First-principles data

Compound; Symmetry; System; Theory; DOS within ~0.2 eV of EF [states/eV per atom]
SnSeTe; #156; (11-20) slab, 10.3 Å thick film; r²SCAN; 0.388